compound; system; method; remark; E_seg at the most stable segregation site, relative to a substitutional site in bulk IrAl (negative if bound) [eV]
Ir substituting for Al at the Σ3 (112)[11̄0] symmetric tilt grain boundary in IrAl with the CsCl structure; a single antisite in a boundary cell of area 0.88 nm²; PBEsol; not checked against measurements; -1.49
Al-site S at the commensurate IrAl(110)/TaN(0001) heterointerface, with TaN in the WC structure type and Ta-terminated; Γ = 1/1.14 atoms/nm², 9:16 interface supercell, twisted by 5.9°, TaN lattice strained -0.4% and -4.2%; RPBE; "not checked against measurements; an idealized interface, with no sites tried inside the TaN"; -2.03
Cl substituting for Al at the metastable form of the coincidence interface of IrAl(110) with O-terminated α-quartz SiO2(0001); Γ = 1/1.27 atoms/nm², 10:6 interface supercell, twisted by 0°, SiO₂ lattice strained 1.4% and -0.6%; RPBE; "not checked against measurements; an idealized interface, with no sites tried inside the SiO2; the partner has distorted; the clean interface may be only metastable; the solute relaxes over 1 Å off that site"; -3.34